gaseous Ti(OH)3F by ωB97X-D3(BJ) → molecular dipole moment 3.56 D
Mo(110) (clean surface), surface Mo atom (bonded to 10 Mo, and to Cl and Si of the adsorbate; 0.1 Å above the adsorbate-free surface's top heavy atom; one of 3 alike) beside reacted SiMeCl3 (split into CH3Si (on Mo) and 3 × Cl (on Mo)), coverage = 0.89/nm2 by PBEsol ΔSCF on r²SCAN+rVV10 geometries (remark: its lab check passed, but had no case like this; other products may be lower) → BE(Mo 3d5/2) relative to the Fermi edge with single-line experimental calibration 227.86 eV, Mo 3d5/2 core-level shift with respect to the substrate line -0.04 eV